First-principles data

second transition state in the aqueous cleavage of the Si-O bond of Si(OCH3)2(CH=CH2)-OCH3 by OH⁻, 3 further explicit waters, etchant at 1 mol/L, associative path; at this point: Si-O breaks and H transfer | B3LYP-D4/C-PCM | Si(central)–O(leaving) bond length: 2.399 Å | imaginary frequency (absolute value): 148 cm^-1
bare (111)-oriented rhodium surface, O atom (in CO; bonded to C; one of 2 alike) of reacted W(CO)6 (split into C4O4W (on Rh) and 2 × CO (on Rh)), surface coverage 1.01 nm⁻² | RPBE ΔSCF on r2SCAN+rVV10 geometries (remark: its lab check passed, but had no case like this; other products may be lower) | O 1s BE (vs. EF, one-point calibration to experiment): 530.33 eV
the reaction Ru(cymene)(chd)* + O* → Ru(chd)* + cyclo[C(CH(CH3)2)CHCHC(CH3)(O)CHCH]* on Ru(10-15), chd: 1,3-cyclohexadiene, cymene: p-cymene | rev-vdW-DF2 (remark: this method missed its lab check; the barrier may be far too high, as the path may not begin at the reactant's lowest pose) | Ea relative to separately adsorbed reactants: 2.90 eV
formation of Al(Me-amd)(CH3)* and CH3* from Al(Me-amd)(CH3)2* at the Al/Ir-terminated (110) surface of IrAl, Me-amd: N,N'-dimethylacetamidinate | optB88-vdW//rev-vdW-DF2 (remark: this method puts whole depositions too far uphill) | energy of reaction with all species adsorbed separately: -0.43 eV
hydroxylated monoclinic HfO2(-111), with 2.3 terminal OH and 2.3 bridging OH per nm², after adsorbing 6.1 HCl per nm², 1.31 nm² cell | r2SCAN+rVV10 | vacuum-referenced VBM of the slab's upper half: -7.93 eV | lowest unoccupied eigenvalue of the upper half of the slab, aligned to the vacuum level: -3.51 eV
GeFCl2 → GeCl2 + F (gas phase) | PBE0-D3(BJ)//ωB97X-D3(BJ) (remark: not checked against measurements) | bond strength (BDE, 0 K): 3.14 eV
the gas-phase reaction GaCl2(hfac) → GaCl2 + hfac, hfac: hexafluoroacetylacetonato | a collision-limit estimate on r2SCAN-D4//PBE0-D3(BJ) (remark: not checked against measurements) | log10 of the upper-bound first-order rate constant (s⁻¹) in the high-pressure limit at 200 °C: -25.1 | log10 of the upper-bound first-order rate constant (s⁻¹) in the high-pressure limit at 300 °C: -17.0 | log10 of the upper-bound first-order rate constant (s⁻¹) in the high-pressure limit at 400 °C: -11.3
fluorinated silica glass (SiOF) at 7 at.% F (simulated as Si36F8O68), reaction Si-F + H2O → Si-OH + HF of one molecule with one Si-F bond, at one typical bond of length 1.58 Å, where the Si under attack is bound to F at 1.58 Å and three O at 1.60, 1.60 and 1.63 Å, and the departing F to 1 Si | transition-state theory on r2SCAN+rVV10 (remark: not checked against measurements; the glass is a bond-switching model; may be several orders of magnitude too high; no tunnelling or back reaction) | log10 of the rate constant in s⁻¹ from the pre-reaction complex at 25 °C: -10.7 | lg r at 25 °C (reaction frequency r per bond in s⁻¹, gas uptake equilibrated at 1 bar): -10.7